Calculated properties

Ba3ZrTi2O9 (P-3m1), neutral Zr-on-Ba antisite (site 2 of 2), 30-atom cell by HSE06 hybrid DFT → calculated electronic gap between occupied and empty levels 0.000 eV
Sc2IrAg (Fm-3m) by MGGAC → N(E) within ~0.4 eV of EF 0.569 states/eV per atom